Ba2NF (R-3m, #166), F_N + N_F antisite pair, charge: 0
functional: r²SCAN
energy to exchange two nearby atoms: 0.85 eV

trigonal Ge2Sb2Te5, Ge_Sb + Sb_Ge antisite pair, charge: 0
functional: r2SCAN+rVV10
energy to exchange two nearby atoms: -0.17 eV

Ti3InN (Pm-3m), In and Ti on each other's sites, charge: 0
functional: r²SCAN
energy to exchange two nearby atoms: 3.27 eV

monoclinic MnSb2S4 (C2/m), Mn and Sb on each other's sites, charge: 0
functional: r2SCAN+rVV10
energy to exchange two nearby atoms: 0.61 eV

BaSr2GaO4F (I4/mcm), Ba and Sr on each other's sites, charge: 0
functional: r²SCAN
energy to exchange two nearby atoms: 0.84 eV

GaVO4 (C2/m, #12), Ga–V antisite pair, charge: 0
functional: r²SCAN
energy to exchange two nearby atoms: 1.42 eV

FeCo10B3 (Fm-3m, #225), Co_Fe + Fe_Co antisite pair, charge: 0
functional: r²SCAN
energy to exchange two nearby atoms: 0.05 eV

AgTaS3 (Cmcm, #63), Ag_Ta + Ta_Ag antisite pair, charge: 0
functional: r²SCAN
energy to exchange two nearby atoms: 5.18 eV